Calculated properties

rev-vdW-DF2 run on SiH2OCH3* → CH3O* + SiH2* on Si-terminated TaSi2(10-12) finished: O-Si distance in the transition state (breaking bond) = 2.30 Å, magnitude of the transition state's imaginary frequency (rigid slab) = 123 cm-1, net Bader charge on the adsorbate in the transition state = -0.87 e, zero-point correction to the forward barrier = -0.03 eV
rev-vdW-DF2 run on SiH2OCH(CH2N(CH3)2)(CH3)* → dmap* + SiH2* on Ni(111), dmap: 1-dimethylamino-2-propoxide finished: O-Si distance in the transition state (breaking bond) = 2.38 Å, magnitude of the transition state's imaginary frequency (rigid slab) = 169 cm-1, net Bader charge on the adsorbate in the transition state = -0.05 e, zero-point correction to the forward barrier = -0.03 eV